According to PET-MAD-S 1.6 (machine-learned potential), SrGe2BrCl5 in Cm, monoclinic (remark: doubtful: it includes the strain energy of another functional's geometry) has a ΔH_mix relative to SrGe2Br6 (C2/m) and SrGe2Cl6 (C2/m) of -12.66 meV atom⁻¹.